First-principles data

When an O vacancy with Mg in place of Hf beside it near the interface of monoclinic HfO2(001) on amorphous SiO2 (interface 1, 0.7 Å deep in the monoclinic HfO₂) is calculated with HISS (remark: one site in one model; shallow levels aren't counted), the stable charge with the Fermi level at the VBM of monoclinic HfO2 is 0.00 e and the stable charge with the Fermi level at the CBM of monoclinic HfO2 is -1 e.